First-principles data

Ga4N3P in R3m
functional: PET-OMat-S (machine-learned potential)
formation energy per atom: -0.31 eV per atom

AlN2Zr3 in P63/mmc, oxygen-on-nitrogen substitution, 1 out of 12
functional: LDA
remark: doubtful: it includes the strain energy of another functional's geometry
ΔE_sub: -1.68 eV

InSe2Y in R3m
functional: GGA-PBEsol
lattice parameter a: 4.044 Å
c-axis length: 23.17 Å
crystallographic density Dx: 5.490 g/cm³
mean nearest-neighbor separation: 2.933 Å
average distance d_avg from Se to the 3 nearest atoms: 2.845 Å

D022 Pd3Ta in I4/mmm, scandium-on-palladium substitution (site 1 of 2), 1 out of 27
functional: r2SCAN+SOC
ΔE_sub: 0.72 eV